PET-OMAD-S+D3(BJ) (machine-learned potential) predicts that MgK2I4 [Cmmm] has a bulk modulus of 13 GPa.

DFT (r2SCAN) predicts that Na2BaBe2F8 [R-3m] (on the lattice of Na2SrBe2F8) (remark: doubtful) has a hole mass (harmonic mean over directions) of 3.458 m_e.

DFT (PBEsol) predicts that RuCu3F7 [Cm] has a formation energy of -1.3 eV per atom.

DFT (r2SCAN) predicts that Sn4InNi2Au [P-3m1] ((11-20)-plane biaxial strain: +1%, cell clamped out of plane) has a density of states within about 0.2 eV of the Fermi level of 0.409 states/eV per atom, an energy relative to the unstrained cell of 2.527 meV/atom and a mean in-plane stress, positive in tension of 1.883 GPa.